CrW7B8 (space group C2, no. 5) was studied in DFT (r2SCAN), where its average distance from Cr to its 7 nearest neighbors equals 2.291 Å and its average distance from W to its 7 nearest neighbors equals 2.339 Å. Within DFT-PBEsol, CrW5B8 (space group C2) is found to have an average distance from Cr to its 7 nearest neighbors of 2.258 Å and an average distance from W to its 7 nearest neighbors of 2.323 Å.